First-principles data

compound  symmetry  functional  bulk modulus [GPa]  experiment
Y₄Te₃S₄  #12  r²SCAN+rVV10  57  -
Y₂Au₃Ge  #25  r2SCAN  102  -
Y₃AgAu  #63  r2SCAN  68  -
CaMg₃  #194  r2SCAN  31  -
SrGeN₂  #15  r2SCAN  124  -
FeIr₂Cu  #166  r2SCAN  249  -
Zr2CuAs4  P-4m2  r2SCAN  114  -
Cu₂SiS₃  #36  r2SCAN  88  -
NiSbAs  #31  r2SCAN  108  -
Zr₂CoCuZn  #11  r2SCAN  117  -
MgRh₂In  #225  r2SCAN  155  -
YSc₅In₃  #193  r2SCAN  67  -
C₈H₁₀CoN₄O₆S₂  #2  r²SCAN+rVV10  34  -
alpha-magnesium metal  -  r2SCAN  40  bulk modulus = 35.3 GPa (300 K)
Hf₂Zn₃Al  #25  r2SCAN  124  -
Y₄CuAg₂Al  #166  r2SCAN  71  -
antiperovskite rubidium auride oxide  -  r²SCAN+rVV10  20  -
TaMnPd₆  #123  r2SCAN  187  -
distrontium cuprate (Sr₂CuO₃)  #71  r2SCAN  108  -
Cs₂ZnOs(CN)₆  #225  r2SCAN  64  -
Nb₃MnB₇  #63  r2SCAN  278  -
Gd₂Pt₃InGa₄  #36  r2SCAN  118  -
Ti3Rh2IrGa3  P-62m  r2SCAN  185  -
In₂SnTeO₈  #65  r2SCAN  180  -
UCo₂Ge₂  #12  r2SCAN  128  -
CaCu₃Ge₄O₁₂  #204  r2SCAN  235  -
HfFePd₆  #123  r2SCAN  189  -
Mg₃Sn₂  #167  r2SCAN  47  -
Y₄Co₂Ga₅  #10  r2SCAN  74  -
LaVSn  #129  r2SCAN  60  -
Sc₂SnO₂  #139  r2SCAN  80  -
SrAuAl₄  #63  r2SCAN  72  -